Simulation summary

compound; case; functional; remark; 200 °C forward rate constant, log10(k/s⁻¹); 300 °C forward rate constant, log10(k/s⁻¹); 400 °C forward rate constant, log10(k/s⁻¹); base-10 logarithm of the per-site reverse rate constant in s⁻¹ at 300 °C and unit coverages
the reaction H2O2* → 2 OH* on Rh(111) precovered with 3.0 PF3 per nm²; 1.01 nm² cell; harmonic transition-state theory on rev-vdW-DF2; this method missed its lab check on clean surfaces' barriers; 11.4; 11.6; 11.7; -12.2